Relaxed structures from a DFT study of the gas-phase ligand exchange TiH2F2 + AlH3 → TiH3F + AlH2F

They can include metastable forms and fragments. Learned potentials proposed many of the starting structures.

A free molecule (1 F, 3 H and 1 Ti atoms, singlet), relaxed in ωB97X-D3(BJ):
5
pbc="F F F"
Ti -0.005 -0.001 -0.005
F 1.214 0.194 1.22
H 0.244 1.123 -1.238
H -1.532 0.243 0.669
H 0.079 -1.559 -0.646

The reactants' complex (1 Al, 2 F, 5 H and 1 Ti atoms, singlet), relaxed in ωB97X-D3(BJ):
9
pbc="F F F"
Ti 1.2 -0.062 0.002
F 1.997 0.709 -1.352
F 1.963 -0.073 1.577
H 1.249 -1.66 -0.424
H -0.103 1.174 0.316
Al -1.524 0.249 0.044
H -2.202 0.682 -1.313
H -0.33 -0.972 -0.262
H -2.251 -0.046 1.412
